## hexagonal LaO4P
DFT-r2SCAN results
average QTAIM charge of La: 2.32 e
average QTAIM charge of P: 3.87 e
average QTAIM charge of O: -1.55 e

## AuCeCsS3 (P2_1/m)
r²SCAN+rVV10 results
electric field gradient V_zz at Cs: -7.41 ×10²¹ V/m²
EFG asymmetry parameter η at the Cs site: 0.52
Cs quadrupolar coupling constant C_Q (absolute value): 0.615 MHz
highest-frequency Cs NQR line: 0.128 MHz

## Er2Ni2Sn (P4/mbm)
DFT-r2SCAN results
average QTAIM charge of Er: 1.47 e
average QTAIM charge of Ni: -1.06 e
average QTAIM charge of Sn: -0.82 e

## CeCl3Gd (C2/m)
r²SCAN+U results
m_e*[010]: 16 m0
electron m* at 10° relative to the a–b plane normal: 38 m0